Simulation summary

## Ca$_{2}$MgO$_{3}$ (P$\bar{3}$m1)
LDA+U results
electron effective mass: 0.65 m₀